DFT results

At the HSE06 hybrid DFT level, a near-interface Ge dangling bond with two Si and one Ge back-bonds at SiO$_{2}$ on strain-relaxed Si$_{0.25}$Ge$_{0.75}$(001) (Si$_{0.25}$Ge$_{0.75}$ side of interface 1, d = 0.9 Å) (remark: one site in one model; one charge is only metastable; this method failed its lab check on Si and SiC) shows a vertical CTL from q = +1 to q = 0 with respect to the Si$_{0.25}$Ge$_{0.75}$ VBM of -0.11 eV, a lattice relaxation energy following the vertical +1 → 0 transition of 0.33 eV and a configuration-coordinate difference ΔQ between the +1 and 0 charge states of 3.5 amu^½ Å.